With hybrid DFT (HSE06), we obtain for Al on N's site in wurtzite AlN in P63mc (charge +1, spin 3/2, about C3v symmetry, nucleus: Al with 4 N at 1.85 to 1.95 Å and 1 Al at 2.61 Å, 4.58 Å from the atom with the most spin, mean of 3 alike) a spin-up minus spin-down electron count in the atom's Voronoi cell of 0.010 electrons, a spin-up minus spin-down s occupation in the atom's PAW sphere of 0.002 electrons, a PAW-sphere p spin population of the atom of 0.004 electrons and an atomic d spin population ρ_d (PAW sphere) of 0.002 electrons. Calculations on the H_i–P_Si complex in beta-silicon nitride (charge +1, spin 1/2, about C1 symmetry, nucleus: Si with 4 N at 1.73 to 1.74 Å, 2.66 Å from the atom with the most spin) with PBEsol on HSE06 geometries (remark: this charge is never the stable one) yield a spin-up minus spin-down electron count in the atom's Voronoi cell of 0.000 electrons. With r²SCAN on HSE06 geometries, we obtain for the Vac_Si–In_Si complex in diamond cubic silicon in #227 (charge 0, spin 1/2, about C2h symmetry, nucleus: Si with 4 Si at 2.35 to 2.36 Å, 3.91 Å from the atom with the most spin, mean of 4 alike) (remark: sensitive to the k-mesh) a spin-up minus spin-down electron count in the atom's Voronoi cell of 0.020 electrons. With hybrid DFT (HSE06), we obtain for the Vac_O–Hf_Si complex in quartz (silica) in #154 (charge -1, spin 1/2, about C1 symmetry, nucleus: Si with 3 O at 1.68 Å and 1 Hf at 2.62 Å, 2.62 Å from the atom with the most spin) (remark: a lower, rearranged state exists) a spin-up minus spin-down electron count in the atom's Voronoi cell of 0.166 electrons, a spin-up minus spin-down s occupation in the atom's PAW sphere of -0.007 electrons, a PAW-sphere p spin population of the atom of 0.016 electrons and an atomic d spin population ρ_d (PAW sphere) of 0.017 electrons.